Calculated properties

Calculations on the gas-phase abstraction NbI5 + SiCl3 → NbI4 + SiCl3I with ωB97X-D3(BJ) yield a Nb Hirshfeld charge (first product) of 0.40 e, a Si-I bond length in the second product (bond formed by the reaction) of 2.39 Å, a Mayer bond index for the Si-I bond formed in the second product of 1.24 and a Si Hirshfeld charge (product 2) of 0.29 e.